First-principles data

Within BEEF-vdW on rev-vdW-DF2 geometries, an ordered monolayer of the alcohol C10H5F17O (R-OH → RO* + H*, R = 1H,1H,2H,2H-perfluorodecyl, H* on a surface anion) on bare AlN(10-10) (2.16 molecules per nm², 1 per cell) (remark: not checked against measurements) is found to have an energy change per molecule on reaction of the gas with the uncoated surface (negative if energy is released) of -3.74 eV.

An ordered monolayer of the thiol C11H24OS (R-SH → RS* + ½ H2, R = 11-hydroxyundecyl) on bare Al(111) (4.15 molecules per nm², 2 per cell) was studied in BEEF-vdW on rev-vdW-DF2 geometries (remark: not checked against measurements; a thicker slab binds a little more weakly), where its energy change per molecule on reaction of the gas with the uncoated surface (negative if energy is released) equals -1.83 eV.

Within rev-vdW-DF2, an ordered monolayer of the thiol C10H5F17S (R-SH → RS* + ½ H2, R = 1H,1H,2H,2H-perfluorodecyl) on pristine (110) face of NiAl (3.46 molecules/nm², 2 per cell) (remark: not checked against measurements) is found to have an energy change per molecule on reaction of the gas with the uncoated surface (negative if energy is released) of -1.76 eV, a monolayer formation energy per unit area from the uncoated surface and the gas (negative if favourable) of -6.1 eV/nm² and a surface work function prior to functionalisation of 4.92 eV.

An ordered monolayer of the phosphonic acid C11H25O3P (R-PO(OH)2 → RPO3H* + H*, R = undecyl, H* on a surface anion) on adsorbate-free rutile-type TiO$_{2}$(110) (2.61 molecules/nm², 1 per cell) was studied in r2SCAN+rVV10 on rev-vdW-DF2 geometries (remark: not checked against measurements; sensitive to the slab's thickness), where its energy change per molecule on reaction of the gas with the uncoated surface (negative if energy is released) equals -3.68 eV.